## monoclinic NbTiSe$_{4}$ (space group C2/m)
HSE06 results
theoretical band gap: 0.00 eV

## cubic Tl$_{12}$Fe (space group Im$\bar{3}$)
r²SCAN results
theoretical band gap: 0.00 eV

## monoclinic ZrHfI$_{4}$Cl$_{2}$ (space group C2), (001) plane strained biaxially by -1%
optB88-vdW results
theoretical band gap: 0.00 eV

## orthorhombic Ga$_{2}$BPAs$_{2}$ (space group Imm2), (001) plane strained biaxially by +2%
GW (G₀W₀@r2SCAN) results
theoretical band gap: 0.96 eV

## WAl2 (space group P6422), at 6 GPa
HSE06 results
theoretical band gap: 0.00 eV

## monoclinic AsS (space group C2/c), at 4.5 GPa
r²SCAN results
theoretical band gap: 1.09 eV
lab value: AsS (realgar, P21/c) at ambient pressure: band gap 2.5 eV

## monoclinic ZrSe$_{3}$ (space group P2$_{1}$/m), (001) plane strained biaxially by +3%
r2SCAN-L results
theoretical band gap: 0.82 eV
lab value: unstrained ZrSe3 (ZrSe3 type, P21/m): optical gap 1.25 eV

## rhombohedral Sc$_{2}$SiS (space group R$\bar{3}$m)
optB88-vdW results
theoretical band gap: 0.00 eV

## monoclinic Au$_{2}$InLuBa$_{2}$Te$_{6}$ (space group C2/m)
r²SCAN results
remark: doubtful: so small a gap may close between the k-points
theoretical band gap: 0.07 eV

## cubic ScCs$_{3}$F$_{6}$ (space group Fm$\bar{3}$m)
WC results
theoretical band gap: 6.49 eV

## monoclinic C$_{12}$H$_{16}$CdN$_{2}$S$_{8}$ (space group C2/m)
HSE06+D3(BJ) results
theoretical band gap: 2.38 eV

## tetragonal Pb$_{2}$GeO$_{4}$ (space group I4/mmm), using the Ca$_{2}$GeO$_{4}$ cell parameters
DD-RSH-CAM results
theoretical band gap: 3.10 eV

## α-MoNiO$_{4}$ (space group C2/m), (001) plane strained biaxially by +2.4%
PBEsol results
theoretical band gap: 1.00 eV
lab value: unstrained MoNiO4 (C2/m): band gap 2.2 eV

## trigonal CuNi$_{2}$Sc$_{3}$ (space group P$\bar{3}$m1), (0001) plane strained biaxially by -1.6%
HISS results
theoretical band gap: 0.00 eV

## Ga5Bi2AsSb2 (space group I-4m2)
MS1 results
theoretical band gap: 0.00 eV

## Fe12GaGe3 (space group Imm2), spins ferromagnetic
SOGGA results
theoretical band gap: 0.00 eV